Calculated properties

## half-Heusler ScPtSb
r2SCAN meta-GGA results
energy change ΔE on giving off solid Sc: 2.85 eV per atom